Task: estimate the r2SCAN on HSE06 geometries result for C on the Si site adjacent to Si on the C site (C_Si–Si_C) in 4H-SiC (4H polytype, charge +1, spin 1/2, on the hexagonal site of C and the quasi-cubic site of Si, about Cs symmetry, nucleus: Si with 1 C at 1.84 Å and 3 Si at 2.21 to 2.27 Å, part of the defect and with the most spin) (remark: the isotropic part lacks core polarization).
Answer: ²⁹Si isotropic hf coupling (Axx + Ayy + Azz)/3 -43.9 MHz and ²⁹Si anisotropic hyperfine parameter b (with A∥ = a + 2b) -41.3 MHz

Q: What does PBEsol on HSE06 geometries give for Si on the Hf site adjacent to Si on the Hf site (Si_Hf–Si_Hf) in zircon-type HfSiO4 (charge -1, spin 1/2, about C1 symmetry, nucleus: Si with 4 O at 1.60 to 1.68 Å, part of the defect, 2.89 Å from the atom with the most spin) (remark: this charge is never the stable one; the isotropic part lacks core polarization)?
A: The ²⁹Si isotropic hf coupling (Axx + Ayy + Azz)/3 is 2.56 MHz and the ²⁹Si anisotropic hyperfine parameter b (with A∥ = a + 2b) is -2.06 MHz.

Task: estimate the r2SCAN on HSE06 geometries result for B on Si's site next to Si on N's site in β-Si3N4 (P63/m) (charge +1, spin 1/2, on the N site with 3 Si at a mean 1.73 Å, about C1 symmetry, nucleus: Si with 4 N at 1.71 to 1.86 Å, 2.83 Å from the atom with the most spin) (remark: the isotropic part lacks core polarization).
Answer: ²⁹Si isotropic hf coupling (Axx + Ayy + Azz)/3 -16.0 MHz and ²⁹Si anisotropic hyperfine parameter b (with A∥ = a + 2b) -1.29 MHz

Q: What does PBEsol on HSE06 geometries give for a substitutional Au atom adjacent to a substitutional Bi atom (Au_Si–Bi_Si) in diamond cubic Si (Fd-3m) (charge +1, spin 3/2, about C3v symmetry, nucleus: Si with 4 Si at 2.35 to 2.36 Å, 5.92 Å from the atom with the most spin, mean of 6 alike) (remark: the ground state is unsure; not a gapped ground state in this method; the isotropic part lacks core polarization)?
A: The ²⁹Si isotropic hf coupling (Axx + Ayy + Azz)/3 is -5.37 MHz and the ²⁹Si anisotropic hyperfine parameter b (with A∥ = a + 2b) is -1.35 MHz.

Q: What does DFT-HSE06 give for a Hf substitutional on Si adjacent to a Cu interstitial defect (Hf_Si–Cu_i) in low quartz (SiO2) (charge 0, spin 1/2, about C1 symmetry, nucleus: Si with 4 O at 1.59 to 1.62 Å, 4.72 Å from the atom with the most spin) (remark: this charge is never the stable one; the isotropic part lacks core polarization)?
A: The ²⁹Si isotropic hf coupling (Axx + Ayy + Azz)/3 is -7.20 MHz and the ²⁹Si anisotropic hyperfine parameter b (with A∥ = a + 2b) is -0.35 MHz.

Task: estimate the r2SCAN on HSE06 geometries result for a Mn substitutional on Si (Mn_Si) in sinoite (Si2N2O) (charge +1, spin 1, about C1 symmetry, nucleus: Si with 1 O at 1.61 Å and 3 N at 1.71 to 1.76 Å, 3.0 Å from the atom with the most spin, mean of 2 alike) (remark: the isotropic part lacks core polarization).
Answer: ²⁹Si isotropic hf coupling (Axx + Ayy + Azz)/3 -8.31 MHz and ²⁹Si anisotropic hyperfine parameter b (with A∥ = a + 2b) -1.11 MHz

Q: What does PBEsol on HSE06 geometries give for Cd on Si's site in zinc-blende SiGe (F-43m) (an ordered alloy, charge -1, spin 1/2, about Cs symmetry, nucleus: Si with 4 Ge at 2.40 Å, 5.95 Å from the atom with the most spin, mean of 2 alike) (remark: sensitive to the k-mesh; the isotropic part lacks core polarization)?
A: The ²⁹Si isotropic hf coupling (Axx + Ayy + Azz)/3 is -8.17 MHz and the ²⁹Si anisotropic hyperfine parameter b (with A∥ = a + 2b) is -2.01 MHz.

Q: What does DD-PBE0 on HSE06 geometries give for a Si substitutional on Hf adjacent to a Si substitutional on Hf (Si_Hf–Si_Hf) in monoclinic HfO2 (P2_1/c) (charge -1, spin 1/2, about C1 symmetry, nucleus: Si with 4 O at 1.66 to 1.72 Å, part of the defect, 3.97 Å from the atom with the most spin) (remark: this charge is never the stable one; the isotropic part lacks core polarization)?
A: The ²⁹Si isotropic hf coupling (Axx + Ayy + Azz)/3 is -4.74 MHz and the ²⁹Si anisotropic hyperfine parameter b (with A∥ = a + 2b) is 0.27 MHz.

Q: What does r2SCAN on HSE06 geometries give for a Si substitutional on B adjacent to a B monovacancy (Si_B–V_B) in hexagonal BN (at the measured lattice, charge -1, spin 1/2, about C1 symmetry, nucleus: Si with 4 N at 1.64 to 1.92 Å, part of the defect, 4.01 Å from the atom with the most spin) (remark: the isotropic part lacks core polarization)?
A: The ²⁹Si isotropic hf coupling (Axx + Ayy + Azz)/3 is 0.37 MHz and the ²⁹Si anisotropic hyperfine parameter b (with A∥ = a + 2b) is 0.34 MHz.